According to DD-r2SCAN, Hf_Mg in MgO (total magnetic moment 0 μB for q = +2 and 1 μB for q = +1) has a (+/2+) level relative to the valence band maximum of 6.63 eV and a (+/2+) level's depth below the conduction band minimum of 1.99 eV.

According to optB86b-vdW, ZrSSe on GaSe with the S plane at the interface (S-Zr-Se upward), AbbA AcB stacking (stacking sequence read from the bottom up, capital letters denote anions, lattice-matched by strain) (remark: not checked against measurements) has an electrostatic potential of the top vacuum region relative to the bottom one of -195.4 mV.

According to RPBE//rev-vdW-DF2, CH on the Al-terminated (110) surface of Al3Ti precovered with 10.7 N/nm² (periodic surface cell of 1.4 square nanometres) (remark: the same calculation in rev-vdW-DF2 missed its lab check on clean surfaces; the surface itself rearranges; the layer rearranges into a higher form than its reference, and a lower one may exist) has a formation energy (reference species: CH4(g), H2(g)) of 1.56 eV and a change in adsorption energy relative to the clean surface (positive = weaker binding) of -0.10 eV.

According to PBEsol on HSE06 geometries, the Cl_O–C_O center in sapphire (Al2O3) (charge 0, spin 1/2, about C1 symmetry, nucleus: Al with 5 O at 1.78 to 2.03 Å and 1 Cl at 2.28 Å, 4.86 Å from the atom with the most spin) (remark: the sign means little, as η is near 1) has a ²⁷Al quadrupolar coupling constant of 4.88 MHz.

At the DFT-r2SCAN level, an O atom (bonded to 3 In and 1 Zn at 1.90 to 2.47 Å) in amorphous In-Ga-Zn oxide (In:Ga:Zn = 1:3:2) (defect-free, quenched sample 6) (remark: such values missed their lab check; a learned potential made the glass) shows a C_Q(¹⁷O) of -2.26 MHz and an EFG asymmetry parameter η of 0.20.

According to DD-r2SCAN, the Y_Hf–Mg_Hf center in o-HfO2 (space group Pca21) (most stable configuration of each charge state) (remark: the pair may not be bound; not checked against measurements) has a P_min (q = -3, EF at VBM), lowest principal value of the elastic dipole tensor Pij (P > 0 for expansion) of 9.2 eV, an elastic dipole P_mid (intermediate eigenvalue, positive for outward expansion of the crystal), charge -3, EF = VBM of 18.0 eV and a highest principal component of the elastic dipole tensor, P_max (charge state -3, Fermi level at the valence band maximum, positive for expansion of the host) of 20.6 eV.

At the HSE06 on r2SCAN geometries level, an O atom (bonded to 3 Ga; 2.63 Å from the defect) at an O vacancy (charge +2; the missing O was bonded to 3 Ga; nearest metals Ga at 1.5 Å, Ga at 2.0 Å, Ga at 2.8 Å, Ga at 3.0 Å and Ga at 3.4 Å) in amorphous gallium zinc oxide with an atomic Ga:Zn ratio of 5:1 (remark: such values missed their lab check; a learned potential made the glass) shows a C_Q(¹⁷O) of 4.82 MHz.

According to RPBE, Co/Ni(100) (single adatom) has an energy change upon incorporation by exchange with a surface atom of -0.130 eV.

According to harmonic transition-state theory on RPBE//rev-vdW-DF2, the reaction H2* + Br* → HBr* + H* on Al-terminated D023-ZrAl3(110) (remark: the saddle has no imaginary mode on a rigid slab) has a log10 k_fwd (s⁻¹ per site, unit coverages) at 200 °C of -6.4, a log10 k_fwd (s⁻¹ per site, unit coverages) at 300 °C of -3.6, a log10 k_fwd (s⁻¹ per site, unit coverages) at 400 °C of -1.7 and a base-10 logarithm of the per-site reverse rate constant in s⁻¹ at 300 °C and unit coverages of 11.0.

According to PBEsol on rescaled r2SCAN geometries, a freestanding [100]-oriented nanowire, 1.05 nm in diameter, of HfAl3 (space group I4/mmm) (D0₂₂ structure, 20 atoms per repeat, Al15Hf5) (remark: this method missed its lab check on elements' work functions; partly reconstructed from the ideal cut) has a work function Φ of 4.04 eV.

At the ωB97M-V/SMD//B3LYP-D4 with no outer waters level, the association of [Pb(C3H4N2)(H2O)4]²⁺ and C3H4N2 yielding [Pb(C3H4N2)2(H2O)4]²⁺ in aqueous medium (ligand, in any protonation state: pyrazole) (remark: this method missed its lab check; the method's mean absolute error on like measurements is 9.3 log units) shows a log10 of the stability constant at 25 °C of -0.8 and a standard Gibbs free energy of reaction at 25 °C of 4.8 kJ/mol.

At the DFT-PBEsol level, Al/W(211) (single adatom) (remark: the same calculation in r2SCAN+rVV10 missed its lab check on barriers) shows a ΔE_hop, easy direction of 0.458 eV, an Ea for hopping along the second-fastest diffusion direction of 1.755 eV and an Ea (exchange mechanism, adatom with surface atom) of 2.263 eV.

At the rev-vdW-DF2 on r2SCAN+rVV10 geometries level, the reaction In-O + NH3 → In-NH2 + H-O of one molecule with one In-O bond in amorphous InGaZnO4 (mean over 3 typical bonds) (remark: the same calculation in r2SCAN+rVV10 missed its lab check on reaction energies; a learned potential made the glass; the search is unsure in glasses with a metal; at some sites the attacked bond doesn't fully break) shows a ΔrE relative to the infinitely separated molecule and glass, negative if exoergic of 1.76 eV.

At the ωB97M-V/SMD//B3LYP-D4 level, the aqueous cleavage of the Si-N bond of Si(NH2)3-NH2 (a cluster model of silicon nitride) by acid hydrolysis with H3O⁺ (no further explicit waters, etchant at 1 mol/L, associative path) (remark: this method missed its lab check; with so few waters the separated reactants lie too high, so the etchant seems too reactive) shows a complexation free energy at 25 °C (reactant complex minus separated reactants) of -95.4 kJ/mol, a G_rel of the Si–O bond-forming, H-transfer transition state TS1 (25 °C, zero at separated reactants) of -33.3 kJ/mol, a G(adduct intermediate) − G(separated reactants) at 25 °C of -159.9 kJ/mol, a Gibbs free energy change ΔG on going from the separated reactants to the second TS (Si–N scission) at 25 °C of -124.0 kJ/mol and a ΔG of the product complex vs. separated reactants (25 °C) of -146.8 kJ/mol.

According to DFT-r2SCAN, an O atom (bonded to 2 In and 1 Zn; 2.86 Å from the defect) at interstitial H (charge -1; as H on metal; nearest metals Zn at 1.6 Å, Zn at 1.7 Å, Zn at 2.8 Å, Zn at 2.8 Å and Ga at 3.0 Å) in amorphous 2:1:3 indium-gallium-zinc oxide (remark: such values missed their lab check; a learned potential made the glass; usually not the lowest form at this charge) has a C_Q(¹⁷O) of 4.38 MHz and an EFG asymmetry parameter η of 0.52.

At the RPBE level, diffusion of the interstitial N in bulk C54 TiSi2 (remark: the same calculation in r2SCAN missed its lab check) shows a migration energy (Em) of 0.82 eV.

At the DFT (LDA) level, a two-layer WSSe stack with atomic planes Se, W, S, S, W, Se from bottom to top, under interlayer sliding from AbA BcB into AbA CaC stacking (εxx = εyy = +4%, atomic planes listed from the bottom, A/B/C for anions and a/b/c for cations) (remark: not checked against measurements; the LDA lacks long-range dispersion) shows an interlayer adhesion energy of 13.07 meV/Å^2.

According to DFT-r2SCAN, cubic SrTiO3 (Pm-3m) with Ce on 6.25% of the Sr sites (1.0×10²¹ cm⁻³) (periodic array of neutral dopants, at the undoped r2SCAN lattice, no spin-orbit coupling) (remark: not checked against measurements; forms that distort the whole host were lower) has a total moment μ_tot per dopant of 0.94 μB, a local magnetization on Ce of 0.85 μB and a magnetic moment on the atoms neighboring Ce of -0.01 μB.

At the r2SCAN with half a core hole level, an O atom (neighbours Ga at 1.82 Å (which has 4 O), Ga at 1.83 Å (4 O), Zn at 2.01 Å (5 O)) in amorphous Ga-Zn oxide (Ga:Zn = 2:1) (defect-free, quenched sample 7, 1 eV broadening, energy scale calibrated to ZnO's measured peak) (remark: not checked against measurements; a learned potential made the glass) shows a X-ray absorption cross-section σ at O K-edge peak 1 of 4 of 1.08 Mb, an oxygen K-edge photoabsorption cross section at peak 2 of 4 of 0.95 Mb, a σ_peak (O K-edge XAS, peak 3 of 4) of 0.92 Mb and a photoabsorption cross-section σ at O K-edge peak 4 of 4 of 0.51 Mb.

According to r2SCAN+rVV10//rev-vdW-DF2, the N(CH3)2* → CH3NCH2* + H* step on the (101) face of Al/Cu-terminated θ-CuAl2 (remark: not checked against measurements) has a ΔEr (each adsorbed species calculated separately) of 0.46 eV.

At the r2SCAN+rVV10 level, a single Co adatom on the Cu(100) surface whose outermost layer is one-quarter Pb (remark: this method missed its lab check on metal adatoms; the added element's arrangement is assumed; one such structure, met by chance) shows an E_ads (free-atom reference) after it has entered or rearranged the surface of -4.028 eV.

According to HSE06 on r2SCAN geometries, an O atom (bonded to 3 In and 1 Ga at 2.02 to 2.29 Å) in amorphous In-Ga-Zn oxide (In:Ga:Zn = 2:1:1) (defect-free, quenched sample 8) (remark: such values missed their lab check; a learned potential made the glass; the sign means little, as η is near 1) has a C_Q(¹⁷O) of 2.15 MHz.

At the r2SCAN on r2SCAN+rVV10 geometries level, a Cu atom (in C5H12CuNO; bonded to O and N, and to 2 Si of the surface) of the adsorbed product of the step Si-H* + Cu(dmap)2 → Si-Cu(dmap)* + Hdmap (dmap = 1-dimethylamino-2-propoxo) on Si(100)-(2×1) with the dangling bond of every dimer atom saturated by one H (adsorbed at an areal density of 0.85/nm²) (remark: the product may have lower forms) shows a Bader effective charge of copper in the ground state of 0.35 e, a net Bader charge of the core-ionized copper atom, core-hole charge included of 0.86 e, a ground-state local spin moment of Cu of 0.17 μB, a Cu local magnetic moment (spin part, with core hole) of 0.04 μB and a change in adsorbate Bader electron population from the ground state to the core-hole state (overestimates electron transfer) of 0.42.

According to DFT-r2SCAN, Ce_Ga-doped α-Ga2O3 (R-3c) at 3.12% Ga-site occupancy (1.3×10^21 cm^-3) (neutral dopants arranged periodically, fixed undoped r2SCAN cell, without spin-orbit interaction) (remark: not checked against measurements; dopant states pin the Fermi level, so the carrier count is an estimate) has a Fermi level relative to the conduction band minimum of 0.533 eV.